Computed values

AgInO8Te2 (C2/m, No. 12), biaxial ε∥ = +1.5%, (001) plane by HSE06 -> longest distance from Te to its first shell of neighbours 1.824 Å, strain normal to the (001) plane -0.978 %
ordered Na0.5Li0.5AuPbTe2 (P2, No. 3), [100] axis strained uniaxially by -1% by HSE06 -> longest distance from Te to its first shell of neighbours 2.589 Å, mean transverse strain 0.412 %
BeSeTe4Zn4 (Imm2, No. 44), biaxial ε∥ = -0.75%, (001) plane by r²SCAN -> longest distance from Te to its first shell of neighbours 2.638 Å, strain normal to the (001) plane 0.780 %
lanthanum ditelluride (LaTe2) (C2/m, No. 12), [100] axis strained uniaxially by -0.75% by r²SCAN -> longest distance from Te to its first shell of neighbours 3.347 Å
Cu2GeS2Te (Imm2, No. 44) by r²SCAN -> longest distance from Te to its first shell of neighbours 2.624 Å
Al2Te5 (Cmc2_1, No. 36), biaxial ε∥ = +1%, (001) plane by HSE06+D3 -> longest distance from Te to its first shell of neighbours 3.006 Å, strain normal to the (001) plane -0.745 %
InSSiTe2 (C2, No. 5), external pressure of 1 GPa by r2SCAN+D3(BJ) -> longest distance from Te to its first shell of neighbours 2.506 Å, change in volume -3.672 %
BeCd4Se3Te2 (Imm2), at 3 GPa by HSE06 -> longest distance from Te to its first shell of neighbours 2.758 Å, change in volume -5.260 %
Mg5S3SeTe (Imm2), at 1 GPa by r²SCAN -> longest distance from Te to its first shell of neighbours 2.720 Å, change in volume -1.836 %
ordered ZnS0.5Se0.25Te0.25 (Pm, No. 6), [100] axis strained uniaxially by -0.8% by r²SCAN -> longest distance from Te to its first shell of neighbours 2.605 Å, mean transverse strain 0.192 %
Bi2O7Te2 (C2/m, No. 12), [100] axis strained uniaxially by +1% by r²SCAN -> longest distance from Te to its first shell of neighbours 2.225 Å, mean transverse strain -0.469 %
AlInSe2Te (Cm, No. 8), biaxial ε∥ = +0.8%, (001) plane by r2SCAN+D3(BJ) -> longest distance from Te to its first shell of neighbours 2.863 Å, strain normal to the (001) plane -0.513 %